According to DFT-r2SCAN, a dilute solid solution of indium in B20 CoSi (P2_13) (remark: it replaces Si; with a chemical potential of -0.96 eV for the replaced atom) has a heat of solution with respect to the pure elemental solute of 1.86 eV.
At the DFT-r2SCAN level, a (11-1) slab of two-layer pseudowollastonite (CaSiO3) (C2/c) (top layer O, then SiO, O and Ca) shows a position of filled surface states above the valence band edge of 0.50 eV, an energy of the lowest unoccupied surface state below the CBM of 0.36 eV and a mean tensile surface stress (τ11 + τ22)/2 of -0.2 N/m.